Simulation summary

Crystal, Case, Functional, On-site force constant of Pb (in any direction) [eV/Å²]
MgO, "Mg-site Pb, charge +2", PBEsol, 27.3